Crystal	Space group	Functional	Remark	Energy relative to the composition-weighted average of Hf$_{2}$ZrAl and Hf$_{2}$ZrGa in their Pmm2 forms [meV/atom]
Hf4Zr2AlGa	Pmm2	PBE	doubtful: it includes the strain energy of another functional's geometry	1.596